Q: What does r2SCAN give for a Sn_Al center (12-fold site) in Al2 Pt3 Zn3 (Pm) (on 1 of 8 sublattice sites)?
A: The near-Fermi-level density of states (DOS, window half-width ≈ 0.4 eV) is 0.280 states/eV per atom.

Q: What does HSE06@PBE give for Ge1 O8 Si1 Sn2 (Pmmm)?
A: The calculated E_gap is 2.90 eV.

Task: estimate the MACE-MPA-0 (machine-learned potential) result for MnFe2Ni3 (Pmmm).
Answer: Hill-averaged shear modulus GH 86.96 GPa and Hill-averaged Young's modulus 220.7 GPa

Q: What does HSE03 give for RbNiCl3 (P63/mmc)?
A: The calculated largest energy gap near the Fermi level is 3.700 eV, the calculated highest occupied to lowest unoccupied eigenvalue gap is 3.700 eV and the largest local magnetic moment (spin contribution) is 1.641 Bohr magnetons.
Measurements on it find an ordered moment of 1.3 μB (for Ni, extrapolated to 0 K, neutron diffraction).

Q: What does PBE give for Zn substituting for Ag (site 2 of 3) in Ag5In3 (P-3m1) (1 in 20)?
A: The cell parameter a is 3.100 angstrom, the unit-cell parameter c is 20.21 angstrom, the doped-site bond distance d_avg, averaged over the 12 nearest neighbours is 2.974 angstrom and the relative change in volume per atom is -0.586 %.

Q: What does PBEsol give for C1 Ca6 O2 Si1 (Fm-3m)?
A: The mean atomic volume is 19.2 Å^3/atom.

Q: What does r2SCAN give for a (0001) slab of C40 TaSi2 (P6422) (6.6 Å thick film) (remark: doubtful: it includes the strain energy of another functional's geometry)?
A: The E_surf is 2.48 J/m².

Task: estimate the LDA result for the (100) surface of Mg2CdHg2S5 (I-4m2) (4.1 Å film) (remark: doubtful: the cells may differ in a second way, such as a distortion that only some of them made, so their differences needn't come from the stated change).
Answer: IP 5.77 eV

Task: estimate the HSE06 result for a sheet of Ge4H (with Cl for the outermost H).
Answer: calculated direct band gap 0.697 eV

Task: estimate the PBE+D3(BJ) result for Cd1 O6 Sn5 (Pm).
Answer: near-Fermi-level density of states (DOS, window half-width ≈ 0.4 eV) 0.101 states/eV per atom

Q: What does PBEsol give for a (010) slab of Al1 Ta1 (Cmmm) (10.5 Å thick film) (remark: doubtful: it includes the strain energy of another functional's geometry)?
A: The E_surf is 2.23 J/m².

Task: estimate the PBE result for a (0001) slab of Pt2 Si3 (P63/mmc) (12.1 Å thick film).
Answer: vacuum work function 4.34 eV